{"compound": "CdHgSSe", "space_group": "R3m", "system": "neutral Hg-on-Cd antisite, 28-atom cell", "method": "DFT-PBE", "mean outward relaxation of the nearest neighbours around the defect [angstrom]": 0.021, "largest displacement of a host atom [angstrom]": 0.022}
{"compound": "titanium niobium silicide TiNbSi4", "space_group": "Amm2", "system": "neutral Nb(Ti) center, 30-atom supercell", "method": "DFT-PBEsol", "mean outward relaxation of the nearest neighbours around the defect [angstrom]": 0.030, "largest displacement of a host atom [angstrom]": 0.042}
{"compound": "Ta3NbS8", "space_group": "Cm", "system": "neutral S vacancy (site 4 of 4), 24-atom cell", "method": "PBE+D3(BJ)", "mean outward relaxation of the nearest neighbours around the defect [angstrom]": 0.174, "largest displacement of a host atom [angstrom]": 0.397}
{"compound": "MgZn2O3", "space_group": "Pmm2", "system": "neutral O vacancy (site 4 of 4), 24-atom cell", "method": "DFT-r2SCAN", "mean outward relaxation of the nearest neighbours around the defect [angstrom]": -0.087, "largest displacement of a host atom [angstrom]": 0.213}